DFT results

Calculations on the Rb2S(110)/Sr3P4(010) interface with r2SCAN+rVV10 with HSE06 band edges yield a VBO (film relative to the substrate) of -1.20 eV and a CBO (film relative to the substrate) of 0.26 eV.
With r2SCAN+rVV10 with HSE06 band edges, we obtain for the SrMoO4(001)/tetragonal ZrO2(100) interface a VBO (film relative to the substrate) of -1.14 eV and a CBO (film relative to the substrate) of -1.65 eV.
Calculations on the CuGaTe2(110)/InP(110) interface with r2SCAN+rVV10 with dielectric-dependent hybrid r2SCAN band edges yield a VBO (film relative to the substrate) of 0.79 eV.
Calculations on the RuSe2(100)/rhombohedral CuAlO2(01-12) interface with r2SCAN+rVV10 with HSE06 band edges yield a VBO (film relative to the substrate) of -0.07 eV and a CBO (film relative to the substrate) of -2.34 eV.